r2SCAN+rVV10 gives Mn5B6 [Cmmm] (no spin) a calculated energy gap of 0.00 eV.